First-principles data

nitrogen incorporated in place of oxygen in an amorphous InGaZnO4 network quenched at 3 kelvin per picosecond by HISS (remark: a learned potential made the glass; not checked against measurements, and a related check on crystals missed) => site-to-site standard deviation of the oxygen vacancy filling energy (from ½N2, charge 0 → -1, E_F at the conduction band minimum) 0.53 eV, site-to-site standard deviation of the oxygen vacancy filling energy (from ½N2, charge +2 → -1, E_F at the conduction band minimum) 1.17 eV